Relaxed structures from a DFT study of the etch step Br2(g) → 2 Br (each on 1 Cu), with the surface's Cu-Cu formed, and Cu-Cu and Cu-Cu parted (Br2 breaking its Br-Br bond) on bare Cu2O(111)

They can include metastable forms, forms that only their symmetry keeps from distorting, and reference structures, such as a clean host or a free molecule. Many lattices were held, and may come from another functional. Learned potentials proposed many of the starting structures, and made any amorphous part.

A slab (2 Br, 64 Cu and 32 O atoms), relaxed in r2SCAN+rVV10 with the first 48 atoms held:
98
Lattice="11.9648 0 0 -5.9824 10.3618 0 0 0 25" pbc="T T F"
O 3.5 1.739 6
O 9.482 1.739 6
O 0.509 6.92 6
O 6.491 6.92 6
Cu -1.04 2.603 6.627
Cu 4.942 2.603 6.627
Cu -4.031 7.784 6.627
Cu 1.951 7.784 6.627
Cu 3.378 0.077 6.687
Cu 9.361 0.077 6.687
Cu 2.124 2.662 6.716
Cu 8.107 2.662 6.716
Cu 0.387 5.258 6.687
Cu 6.369 5.258 6.687
Cu -0.867 7.843 6.716
Cu 5.116 7.843 6.716
O 0.505 3.472 7.111
O 6.487 3.472 7.111
O -2.486 8.653 7.111
O 3.496 8.653 7.111
Cu -2.011 4.684 7.224
Cu 3.971 4.684 7.224
Cu -5.002 9.865 7.224
Cu 0.98 9.865 7.224
O -0.15 0.395 8.472
O 5.833 0.395 8.472
O -3.141 5.576 8.472
O 2.841 5.576 8.472
Cu 0.05 3.676 8.914
Cu 6.032 3.676 8.914
Cu -2.941 8.857 8.914
Cu 3.041 8.857 8.914
Cu 1.334 1.229 9.211
Cu 4.325 1.218 9.158
Cu 7.316 1.229 9.211
Cu 10.307 1.218 9.158
Cu -1.658 6.41 9.211
Cu 1.334 6.399 9.158
Cu 4.325 6.41 9.211
Cu 7.316 6.399 9.158
Cu 2.772 3.872 9.252
Cu 8.754 3.872 9.252
Cu -0.219 9.053 9.252
Cu 5.763 9.053 9.252
O 2.842 2.11 9.836
O 8.824 2.11 9.836
O -0.149 7.291 9.836
O 5.833 7.291 9.836
O -0.254 3.775 10.738
O 5.741 3.787 10.737
O -3.234 8.97 10.737
O 2.741 8.955 10.739
Cu -1.744 4.727 11.292
Cu 1.249 9.905 11.292
Cu -0.236 2.064 11.449
Cu 5.745 2.07 11.45
Cu 1.266 4.619 11.37
Cu 4.255 4.646 11.427
Cu 7.223 4.694 11.388
Cu 2.758 7.243 11.446
Cu -4.717 9.832 11.43
Cu 4.26 9.797 11.378
Cu -1.752 9.875 11.391
Cu -3.23 7.255 11.454
Cu 8.75 1.774 11.668
Cu 2.779 1.991 11.665
Cu -0.226 6.956 11.669
Cu 5.781 7.171 11.665
O 5.734 0.34 12.083
O 11.711 0.319 12.063
O 2.737 5.497 12.057
O 8.725 5.524 12.083
Cu 8.99 4.095 13.328
Cu 0.022 9.273 13.328
O 8.585 1.223 13.456
O 2.759 1.905 13.489
O -0.388 6.4 13.458
O 5.77 7.077 13.489
Cu 2.895 0.1 13.774
Cu 7.248 2.452 13.776
Cu 4.308 2.871 13.826
Cu 5.891 5.272 13.771
Cu -1.719 7.634 13.781
Cu 7.312 8.053 13.839
Cu 2.825 5.116 13.87
Cu 5.849 10.304 13.876
Cu -0.563 4.642 13.971
Cu 4.116 7.678 14.037
Cu 2.435 9.825 13.959
Cu 10.079 2.111 14.066
Cu 1.111 2.503 14.062
Cu 1.108 7.287 14.065
O 5.93 3.547 14.262
O -3.03 8.737 14.264
O -0.493 3.011 14.716
O 2.513 8.189 14.69
Br 2.726 4.362 15.952
Br 5.801 9.53 15.952

A slab (2 Br, 64 Cu and 32 O atoms), relaxed in r2SCAN+rVV10 with the first 48 atoms held:
98
Lattice="11.9648 0 0 -5.9824 10.3618 0 0 0 25" pbc="T T F"
O 3.5 1.739 6
O 9.482 1.739 6
O 0.509 6.92 6
O 6.491 6.92 6
Cu -1.04 2.603 6.627
Cu 4.942 2.603 6.627
Cu -4.031 7.784 6.627
Cu 1.951 7.784 6.627
Cu 3.378 0.077 6.687
Cu 9.361 0.077 6.687
Cu 2.124 2.662 6.716
Cu 8.107 2.662 6.716
Cu 0.387 5.258 6.687
Cu 6.369 5.258 6.687
Cu -0.867 7.843 6.716
Cu 5.116 7.843 6.716
O 0.505 3.472 7.111
O 6.487 3.472 7.111
O -2.486 8.653 7.111
O 3.496 8.653 7.111
Cu -2.011 4.684 7.224
Cu 3.971 4.684 7.224
Cu -5.002 9.865 7.224
Cu 0.98 9.865 7.224
O -0.15 0.395 8.472
O 5.833 0.395 8.472
O -3.141 5.576 8.472
O 2.841 5.576 8.472
Cu 0.05 3.676 8.914
Cu 6.032 3.676 8.914
Cu -2.941 8.857 8.914
Cu 3.041 8.857 8.914
Cu 1.334 1.229 9.211
Cu 4.325 1.218 9.158
Cu 7.316 1.229 9.211
Cu 10.307 1.218 9.158
Cu -1.658 6.41 9.211
Cu 1.334 6.399 9.158
Cu 4.325 6.41 9.211
Cu 7.316 6.399 9.158
Cu 2.772 3.872 9.252
Cu 8.754 3.872 9.252
Cu -0.219 9.053 9.252
Cu 5.763 9.053 9.252
O 2.842 2.11 9.836
O 8.824 2.11 9.836
O -0.149 7.291 9.836
O 5.833 7.291 9.836
O -0.262 3.781 10.737
O 5.734 3.794 10.735
O -3.235 8.972 10.737
O 2.729 8.959 10.737
Cu -1.752 4.734 11.292
Cu 1.24 9.912 11.293
Cu -0.243 2.069 11.444
Cu 1.257 4.622 11.374
Cu 4.252 4.652 11.437
Cu 7.215 4.699 11.39
Cu 2.749 7.248 11.446
Cu -4.719 9.831 11.435
Cu 4.25 9.801 11.372
Cu -1.756 9.88 11.392
Cu 5.734 2.079 11.452
Cu -3.234 7.258 11.454
Cu 8.747 1.777 11.667
Cu 2.766 1.999 11.665
Cu -0.236 6.96 11.667
Cu 5.761 7.181 11.665
O 5.726 0.35 12.084
O 11.705 0.322 12.05
O 2.728 5.503 12.057
O 8.715 5.529 12.086
Cu 8.994 4.111 13.339
Cu 0.018 9.298 13.344
O 8.584 1.236 13.458
O 2.738 1.916 13.49
O -0.397 6.423 13.458
O 5.741 7.094 13.489
Cu 2.86 0.107 13.762
Cu 7.244 2.468 13.762
Cu 4.289 2.888 13.806
Cu 5.854 5.283 13.754
Cu -1.734 7.657 13.768
Cu 7.285 8.074 13.822
Cu 2.859 5.142 13.874
Cu 5.837 10.324 13.868
Cu -0.572 4.668 13.979
Cu 2.424 9.841 13.976
Cu 10.07 2.129 14.079
Cu 1.087 2.512 14.057
Cu 1.094 7.311 14.075
Cu 4.086 7.686 14.052
O 5.917 3.556 14.242
O -3.056 8.746 14.262
O -0.505 3.038 14.727
O 2.492 8.209 14.719
Br 5.745 9.56 15.946
Br 2.792 4.384 15.956
